Crystal; Symmetry; System; Functional; Remark; Result
KTaO3; Pm-3m; (100) surface, cubic perovskite structure, 16.0 Å slab, relaxed in the 1×1 cell, cut between atomic planes 2.00 Å apart, with K and O outermost on one side and Ta and O on the other, on the side cut with K and O outermost, for the O atom 0.17 Å below the outermost atom; r²SCAN; may depend on the slab's thickness; "outward relaxation relative to the bulk-terminated position -0.01 Å; magnitude of the lateral shift from the unrelaxed bulk position 0.00 Å; partial charge from Bader analysis -1.22 e; minimum O-Ta distance 1.831 Å"
amorphous HfSiO4; -; reaction Hf-O + CH3OH → Hf-OCH3 + H-O of one molecule with one Hf-O bond, at one 2.02 Å bond picked as typical, with the attacked Hf bonded to 6 O, and the leaving O to 3 Hf at angles of 113° and 147° to the bond; rev-vdW-DF2 on r²SCAN+rVV10 geometries; "barely checked against measurements; a learned potential made the glass; other bonds change too; probably about 0.2 eV too low, to judge by coupled cluster on molecules; the search is unsure in glasses with a metal; includes the molecule's move from another atom, where it may react more easily; the attacked bond doesn't fully break"; activation energy relative to the molecule's lowest-energy state next to the bond 0.78 eV
zinc-blende InP; F-43m; In_i, net spin 0 μB at charge +3 and 1 μB at charge +2; DD-r²SCAN; such barriers missed their lab check, and real ones can be far lower; "classical barrier to electron trapping by the defect in charge state +3, from configuration-coordinate curves 1.05 eV; Marcus-theory energy barrier to electron capture, initial charge +3 0.61 eV; classical barrier for hole capture at charge state +2 (configuration-coordinate diagram) 0.27 eV; hole capture barrier from Marcus theory (initial charge state +2) 0.31 eV"
fully passivated Si(100)-2×1 with one NH2 on each dimer atom along one side of the row and one H on each along the other; -; band of the Si-N stretch of NH2 bonded to Si (4 modes per cell) at the reacting site before the step N-H* + HfCl4 → N-HfCl3* + HCl, 1.2 nm² cell; GGA-PBEsol; "not checked against measurements; rough, from few k-points"; IR band intensity per simulation cell (sum over both field directions parallel to the surface) 120 km/mol
gas-phase ligand exchange MoHCp(CO)3 + Zn(C2H5)2 → Mo(C2H5)Cp(CO)3 + ZnH(C2H5); -; -; ωB97M-V//ωB97X-D3(BJ); -; "Eckart tunnelling factor κ at 100 °C for the highest TS 1.1; Eckart tunnelling factor κ at 200 °C for the highest TS 1; Eckart tunnelling factor κ at 300 °C for the highest TS 1; Eckart tunnelling factor κ at 400 °C for the highest TS 1"
α-cristobalite SiO2(101) with a single-silanol density of 4.9 nm⁻²; -; "band of the torsion of OH bonded to Si (mixed with the bend of OH bonded to Hf; the lower in wavenumber of 2 such; one mode per cell) at the reacting site after the step Hf-O-H* + GaMe3 → Hf-O-GaMe2* + CH4 (earlier: HfCl4 binds at O-H and loses Cl as HCl, then H2O replaces the grafted group's Cl with OH, releasing HCl (three times)), 1.6 nm² cell"; GGA-PBEsol; "such values missed their lab check in r2SCAN+rVV10; the product may have lower forms"; harmonic frequency 853 cm^-1
2H-AlN; -; Ti_Al–Y_Al complex, charge -1, spin 1, about Cs symmetry, nucleus: Y with 5 N at 2.12 to 2.80 Å, part of the defect, 3.11 Å from the atom with the most spin; r²SCAN on HSE06 geometries; -; Voronoi spin population of the atom 0.069 electrons
monoclinic HfO2; P2_1/c; C_O–Ta_Hf complex, charge +2, spin 1/2, on the O site with 3 Hf at a mean 2.08 Å, about C1 symmetry, nucleus: O with 1 C at 1.44 Å, 1 Ta at 2.19 Å and 2 Hf at 2.22 to 2.23 Å, 1.44 Å from the atom with the most spin; HSE; -; PAW-sphere p spin population of the atom 0.045 electrons
V_O near the GeO2/Ge(001) interface; -; 1.9 Å into the amorphous GeO2 from interface 1, total charge 0, reaction: Ge-Ge + H2O → Ge-OH + H-Ge; RPBE; "one path at one site in one model; may include a change elsewhere in the stack; not checked against measurements"; energy barrier from the initial state to the transition state 1.57 eV
the reaction CH3CH2I* → CH3CHI* + H* on Ir(111) precovered with 2.5 Me-amd per nm²; -; 1.61 nm² cell, Me-amd: N,N'-dimethylacetamidinate; RPBE//rev-vdW-DF2; -; ETS − E(separately adsorbed products) 1.11 eV
amorphous In-Ga-Zn oxide (In:Ga:Zn = 2:1:1); -; "Ga atom (neighbours O at 1.80, 1.85, 1.89 and 1.93 Å; nearest metal In at 2.92 Å; 1.67 Å from the defect) at an O vacancy (charge +2; the missing O was bonded to 1 In and 2 Ga; nearest metals Ga at 1.7 Å, Ga at 2.2 Å, In at 2.3 Å, Zn at 3.1 Å and In at 3.3 Å)"; LAK on r²SCAN geometries; "such values missed their lab check; a learned potential made the glass; includes a lasting rearrangement of the glass; the sign means little, as η is near 1"; "⁷¹Ga quadrupolar coupling constant C_Q -20.7 MHz; EFG asymmetry parameter η 0.96"
β-Si3N4; P63/m; P on Si's site next to Ti on Si's site, charge -2, spin 1/2, about C1 symmetry, nucleus: Si with 4 N at 1.68 to 1.75 Å, 3.1 Å from the atom with the most spin, the lower in isotropic coupling's size of 2 such; r²SCAN on HSE06 geometries; the isotropic part lacks core polarization; "isotropic ²⁹Si hyperfine parameter A_iso -24.2 MHz; anisotropic ²⁹Si hyperfine constant b (A∥ = a + 2b) -0.50 MHz"
amorphous InGaZnO4 of low density (5.53 g/cm³); -; "Ga atom (bonded to 4 O; 3.51 Å from the defect) at an O vacancy with one H 2.5 Å away (charge -1; as H on metal; the missing O was bonded to 4 In; the metals nearest to the vacant site are In at 1.9 Å, In at 2.0 Å, In at 2.5 Å, In at 2.7 Å and Ga at 3.6 Å)"; HSE06 on r²SCAN geometries; "such values missed their lab check; a learned potential made the glass; metals trap two of the electrons, and in HSE06 such forms are almost never as stable as charge +1; includes a lasting rearrangement of the glass"; ⁷¹Ga quadrupolar coupling constant C_Q -12.4 MHz
reactant complex of the gas-phase ligand exchange NbH3Cp2 + AlCl3 → NbH3CpCl + AlCpCl2; -; singlet; PW6B95-D3(BJ)//ωB97X-D3(BJ); not checked against measurements; relative enthalpy at 298 K (vs. separated reactants) -139.3 kJ mol⁻¹
beta-Ga2O3; C2/m; S_O–H_i complex, on the O site with 3 Ga neighbours at a mean 1.91 Å, net spin 0 μB at charge +3 and 1 μB at charge +2; DD-r²SCAN; "a lower electronic state was found; one charge is never the lowest (negative U); the pair isn't bound at some charges; one vibration describes it poorly; the host also self-traps holes; from an extrapolated curve; such barriers missed their lab check, and real ones can be far lower"; hole capture barrier from Marcus theory (initial charge state +2) 0.03 eV
amorphous indium-zinc oxide (1:2 In:Zn); -; O atom (bonded to 2 In and 2 Zn at 1.96 to 2.20 Å), defect-free, quenched sample 3; HSE06 on r²SCAN geometries; "such values missed their lab check; a learned potential made the glass"; oxygen-17 quadrupolar coupling C_Q 2.66 MHz
amorphous indium-gallium oxide (2:1 In:Ga); -; "In atom (neighbours O at 2.05, 2.08, 2.16, 2.22 and 2.24 Å; nearest metal Ga at 3.12 Å), defect-free, quenched sample 5"; r²SCAN ΔSCF; "not checked against measurements; a learned potential made the glass"; indium 3d core-level binding energy minus its mean value in the film without defects 0.21 eV
(0001)-oriented hexagonal La2O3 with a hydroxylated surface (OH coverage: 10.0 nm⁻²); -; "band of the antisymmetric La-O stretch of O bonded to Hf and three La (mixed with the Hf-O stretch of OH bonded to Hf and two La; skeletal bend at La bonded to eight O; one mode per cell) at the reacting site after the step O-H* + HfCl4 → O-HfCl3* + HCl, 1.2 nm² cell"; r²SCAN+rVV10; "such values missed their lab check in r2SCAN+rVV10; one of several forms of this termination; the product may have lower forms"; "harmonic frequency 428 cm^-1; ω_harm (D in place of H) 422 cm^-1"
amorphous indium-zinc oxide (1:1 In:Zn); -; "O atom (bonded to 3 In and 1 Zn; 3.96 Å from the defect) at interstitial H (charge +1; as a hydroxyl; nearest metals In at 2.6 Å, In at 2.7 Å, In at 2.7 Å, In at 2.8 Å and In at 2.9 Å)"; LAK on r²SCAN geometries; "such values missed their lab check; a learned potential made the glass"; oxygen-17 quadrupolar coupling C_Q -2.35 MHz
amorphous Ga-Zn oxide (Ga:Zn = 2:1); -; "O atom (neighbours Ga at 1.89 Å (which has 3 O), Ga at 1.89 Å (4 O), Zn at 1.95 Å (4 O); 3.06 Å from the defect) at an O vacancy (charge 0; the missing O was bonded to 3 Ga; nearest metals Ga at 1.3 Å, Ga at 1.8 Å, Ga at 2.9 Å, Zn at 3.4 Å and Ga at 3.5 Å), 1 eV broadening, energy scale calibrated to ZnO's measured peak"; LAK with a full core hole on r²SCAN geometries; "such values missed their lab check; a learned potential made the glass; includes a lasting rearrangement of the glass"; "E_onset (O K-edge, σ = 0.25 Mb) 532.53 eV; O K-edge XAS intensity-weighted average energy (IWAE, 528–548 eV) 538.88 eV; O K-edge XAS peak position (1st of 4 peaks) 534.1 eV; O K-edge XAS peak position (peak 2 of 4) 539.0 eV; position of the 3rd of 4 oxygen K-edge X-ray absorption peaks 543.9 eV; X-ray absorption peak energy Ep (O K edge, 4th of 4 peaks) 546.3 eV"
C; Fd-3m; Ni on C's site, charge +1, spin 1/2, about C2v symmetry, nucleus: C with 3 C at 1.47 to 1.52 Å and 1 Ni at 1.75 Å, 1.75 Å from the atom with the most spin, mean of 2 alike; HSE; -; "smallest-magnitude principal component of the carbon-13 HFC tensor 12.3 MHz; ¹³C hyperfine principal value A2 (intermediate in magnitude) 12.7 MHz; A(¹³C) principal value (largest in magnitude) 103 MHz; core-polarization correction to the ¹³C Fermi-contact hyperfine coupling -35.6 MHz"
Zr–O bond cleavage by H3PO4 in the zirconium silicate cluster model Zr(OSiH3)2(OH)-OSiH3 in aqueous solution; -; 3 further explicit waters, etchant at 1 mol/L, a path on which the metal first binds the new group; r²SCAN-D4/SMD//B3LYP-D4; "this method missed its lab check; in ωB97M-V/SMD it lies below a neighboring minimum, so is no barrier from that side; includes the metal's uptake of water; the metal may hold too few waters; forms with a further bridge, which can be much lower, were left out"; ΔG‡(TS2, H transfer) measured from the separated reactants at 25 °C -55.8 kJ mol⁻¹
SiTi; Pnma; Co diffusing interstitially, axes b < c < a; r²SCAN; -; "QTAIM charge of Co in the ground-state configuration -1.05 e; magnetic moment of Co in the lowest-energy state 0 μB; relaxation volume Ω_rel of the lowest-energy state 13.3 Å3; shortest Co-Ti distance in the lowest-energy state 2.24 Å; shortest Co-Si distance in the lowest-energy state 2.30 Å"
additional O atom in a-Ni55W45; -; mean over cells, without zero-point energy; PBEsol on rescaled r²SCAN geometries; "not checked against measurements; the glass itself settled at a site, which makes this unsure; a cell of the glass isn't fully settled; the settled glass's own saddles weren't calculated, which makes the barrier unsure; a most stable site has a host atom moved to another place, and a lower one may have been missed; for H in metallic glasses such barriers are mostly above the measured ones; a learned potential made the glass"; diffusion energy barrier 1.93 eV